trigonal GeI6Mg2 (P-31m) / r2SCAN+rVV10 / closest Mg–I contact distance: 2.93 Å / closest Ge–I contact distance: 2.99 Å
tetragonal Al2Pd9Zn (P4/mmm) / r²SCAN / closest Pd–Al contact distance: 2.71 Å / Pd–Pd nearest-neighbor distance: 2.73 Å / closest Pd–Zn contact distance: 2.74 Å
monoclinic K2Pb2SeTe2 (C2/m) / r2SCAN+rVV10 / closest Pb–Se contact distance: 2.91 Å / closest Pb–Te contact distance: 3.04 Å / closest K–Se contact distance: 3.25 Å
orthorhombic CeO8PuY2 (Pmmm) / r²SCAN / closest Pu–O contact distance: 2.14 Å / closest Ce–O contact distance: 2.32 Å / closest Y–O contact distance: 2.32 Å
CuSb2 (P-3m1) / r2SCAN+rVV10 / closest Cu–Sb contact distance: 2.62 Å
monoclinic Ca3IrO6Sr (C2) / r²SCAN / closest Ir–O contact distance: 2.01 Å / closest Ca–O contact distance: 2.30 Å / closest Sr–O contact distance: 2.49 Å
triclinic C13H12AgN3O3 (P-1) / r2SCAN+rVV10 / closest N–H contact distance: 1.03 Å / closest C–H contact distance: 1.08 Å / closest C–O contact distance: 1.23 Å / closest C–N contact distance: 1.34 Å / C–C nearest-neighbor distance: 1.38 Å / closest Ag–N contact distance: 2.23 Å
hexagonal Nb12P7 (P-6) / r²SCAN / closest Nb–P contact distance: 2.50 Å
C26H26Br2CuN6O2S2 (P-1) / r2SCAN+rVV10 / closest N–H contact distance: 1.03 Å / closest H–C contact distance: 1.08 Å / closest C–O contact distance: 1.25 Å / closest N–C contact distance: 1.34 Å / C–C nearest-neighbor distance: 1.38 Å / closest C–S contact distance: 1.75 Å
triclinic Co3Hg2O8 (P-1) / r2SCAN+U / closest Co–O contact distance: 1.79 Å / closest Hg–O contact distance: 2.23 Å
trigonal C2HfIn2Ti3 (P3m1) / r²SCAN / closest Ti–C contact distance: 2.13 Å / closest Hf–C contact distance: 2.24 Å / closest Ti–In contact distance: 3.02 Å
tetragonal Br2O5Sc2Sr3 (I4/mmm) / r2SCAN+rVV10 / closest Sc–O contact distance: 1.96 Å / closest Sr–O contact distance: 2.55 Å / closest Sc–Br contact distance: 3.05 Å
orthorhombic AgPd4Pt (Fddd) / r²SCAN / closest Pd–Pt contact distance: 2.74 Å / closest Pd–Ag contact distance: 2.77 Å
tetragonal AsNi3 (I-4) / r²SCAN / closest Ni–As contact distance: 2.28 Å
Sr2AgGa3 (Fmmm) / r²SCAN / Ga–Ga nearest-neighbor distance: 2.50 Å / closest Ag–Ga contact distance: 2.67 Å / closest Sr–Ag contact distance: 3.34 Å
HoGa3 (Pm-3m) / r²SCAN / closest Ho–Ga contact distance: 2.98 Å
Pd5Cu6Au (Cmmm) / r²SCAN / closest Pd–Cu contact distance: 2.57 Å / closest Cu–Au contact distance: 2.61 Å
orthorhombic AuHfN (Pmmn) / r²SCAN / closest Hf–N contact distance: 2.11 Å / Au–Au nearest-neighbor distance: 2.74 Å
KNiRhS3 (P21/m) / r²SCAN / closest Ni–S contact distance: 2.18 Å / closest Rh–S contact distance: 2.37 Å / closest K–S contact distance: 3.18 Å
BaMnO(BO3) (Pnma) / r2SCAN+U / closest B–O contact distance: 1.37 Å / closest Mn–O contact distance: 1.87 Å / closest Ba–O contact distance: 2.55 Å
monoclinic C3CrWY2 (Cm) / r²SCAN / closest Cr–C contact distance: 1.93 Å / closest W–C contact distance: 2.02 Å / closest Y–C contact distance: 2.46 Å
hexagonal C2GaHf4Sb (P-6m2) / r²SCAN / closest Hf–C contact distance: 2.28 Å / closest Hf–Ga contact distance: 2.93 Å / closest Hf–Sb contact distance: 2.99 Å
monoclinic HoRb3Sc2Te6 (C2/m) / r2SCAN+rVV10 / closest Sc–Te contact distance: 2.97 Å / closest Ho–Te contact distance: 3.06 Å / closest Rb–Te contact distance: 3.55 Å
monoclinic Co3PtTe8 (C2/m) / r2SCAN+rVV10 / closest Co–Te contact distance: 2.54 Å / closest Pt–Te contact distance: 2.66 Å
trigonal BiRh2Te3 (P-3m1) / r2SCAN+rVV10 / closest Rh–Te contact distance: 2.63 Å / closest Bi–Rh contact distance: 2.74 Å
BiNi2SbO6 (R3) / r2SCAN+U / closest Sb–O contact distance: 1.99 Å / closest Ni–O contact distance: 2.03 Å / closest Bi–O contact distance: 2.26 Å
triclinic Cu2HK3O14P4 (P-1) / r2SCAN+U / closest H–O contact distance: 1.20 Å / closest P–O contact distance: 1.50 Å / closest Cu–O contact distance: 1.95 Å / closest K–O contact distance: 2.71 Å
tetragonal As2BaNbRu (I-4m2) / r²SCAN / closest Nb–As contact distance: 2.56 Å / closest Ru–As contact distance: 2.56 Å / closest Ba–As contact distance: 3.42 Å
trigonal BaCrO6Os (P312) / r²SCAN / closest Os–O contact distance: 1.90 Å / closest Cr–O contact distance: 1.93 Å / closest Ba–O contact distance: 2.69 Å
Pd7Sb (Fm-3m) / r²SCAN / Pd–Pd nearest-neighbor distance: 2.80 Å / closest Pd–Sb contact distance: 2.80 Å
cubic BaInRh (P2_13) / r²SCAN / closest Rh–In contact distance: 2.61 Å / closest Ba–Rh contact distance: 3.21 Å
monoclinic Ga2I8NaU (P2/m) / r2SCAN+U / closest Ga–I contact distance: 2.90 Å / closest U–I contact distance: 3.04 Å / closest Na–I contact distance: 3.17 Å